r2SCAN+rVV10 run on ordered LaSe₁.₇₅S₀.₂₅ (P1) finished: net magnetic moment μ = 0.0 μB/atom
r2SCAN+rVV10 run on La₂ZrO₅ (Pnma) finished: mean atomic volume = 16 Å³/atom
r2SCANh run on CdAlSbTe (R3m) finished: theoretical minimum direct band gap = 1.93 eV, density ρ = 5.08 g/cm³, E_hull (compound itself excluded from the hull) = 20 meV/atom
r2SCAN+rVV10 run on Tl₂PbZrSe₄ (C2/c) finished: enthalpy of formation = -1.0 eV atom⁻¹
r2SCAN+rVV10 run on ordered ZnSn₀.₅Ge₀.₅P₂ (I-4) finished: incompressibility = 81 GPa
DFT (r2SCAN) run on wurtzite CdTe finished: incompressibility = 40 GPa; vs expt.: CdTe (4-coordinated): bulk modulus = 42 GPa
r2SCAN+D4 run on orthorhombic SiAs₂(010) slab finished: surface energy σ = 0.1 J/m2
DFT (r2SCAN) run on LaC (I4/mmm) finished: mean atomic volume = 20 Å³/atom